First-principles data

## α-cristobalite SiO2(101) with 4.9 single silanols per nm², C atom (in C12H33N4Ti; bonded to 2 H, N and C; C-N 1.49 Å, C-C 1.52 Å) of reacted Ti(NEtMe)4 (turned into C12H33N4Ti (with H from the slab, on O)), coverage 0.61 per nm²
r²SCAN ΔSCF on r²SCAN+rVV10 geometries results
remark: its lab check passed, but had no case like this; other products may be lower
C 1s core ionization energy (relative to the vacuum level of the surface with no adsorbate, calibrated using one experimental peak): 291.34 eV